Calculated properties

GaIr$_{3}$Y$_{2}$ (#194); DFT-LDA; computed band gap: 0.00 eV
Br$_{5}$ClKNa$_{2}$Y (#1); HSEsol; computed band gap: 5.70 eV
(110) CoHfInIr surface (#216), 6.7 Å film; HSE06 hybrid DFT; computed band gap: 0.00 eV
CGe$_{4}$Sn$_{3}$ (#156); HISS; computed band gap: 0.00 eV
(100) AlAu$_{3}$Pd$_{4}$ surface (#139), 4.1 Å film; DFT (PBEsol); computed band gap: 0.00 eV
K2NaCrF6 (Fm-3m), (110) surface, 5.8 Å film; HSE06 hybrid DFT; computed band gap: 5.13 eV
Hf4Zr2CN5 (C2/m), (010) surface, 9.6 Å film; HSE06 hybrid DFT; computed band gap: 0.00 eV
GaSb (I-4m2), (100) surface, 13.6 Å film; r2SCAN+rVV10; computed band gap: 0.00 eV [experiment: bulk GaSb (zinc blende, F-43m): band gap = 0.73 eV (300 K, direct)]
BaLa$_{2}$Se$_{3}$ (#164); r2SCAN meta-GGA; computed band gap: 0.00 eV
AgGaS$_{2}$ (#140); DFT (PBEsol); computed band gap: 0.00 eV [experiment: AgGaS2 (chalcopyrite, I-42d): band gap = 2.69 eV (300 K, direct)]
(10-10) CoGeMn surface (#194), 10.4 Å film; HSE06 hybrid DFT; computed band gap: 0.00 eV
BBaPRu$_{2}$ (#107); HSE06 hybrid DFT; computed band gap: 0.00 eV
La4PdZn (P4/mcc); HSE06 hybrid DFT; computed band gap: 0.00 eV
HgMgSTe$_{3}$Zn$_{2}$ (#6); HSE06 hybrid DFT; computed band gap: 1.13 eV
Sn4Hg2Se3Te3 (Pm); PBE0-1/3; computed band gap: 1.74 eV
(110) In$_{4}$NbRh$_{5}$ surface (#123), 8.6 Å film; WC; computed band gap: 0.00 eV